{"formula": "Ba2InNpS6", "sg": "P21/c", "xc": "r²SCAN+rVV10", "energy above the ground-state hull [meV/atom]": 65, "E_coh [eV per atom]": 4.79, "D_calc [g/cc]": 5.23, "SOC-corrected formation energy [eV per atom]": -1.749}
{"formula": "mercury zinc selenide (HgZn2Se3)", "sg": "Cc, No. 9", "xc": "r²SCAN+rVV10", "single-crystal elastic constant C46 [GPa]": -8.7}